BEEF-vdW on rescaled rev-vdW-DF2 geometries run on Sn in place of one Si atom 4.6 Å below the Si-terminated NiSi2(111) surface (remark: the same calculation in rev-vdW-DF2 missed its lab check on pure metals) finished: substitution energy (Sn taken from solid α-Sn, Si returned to solid Si) = 1.26 eV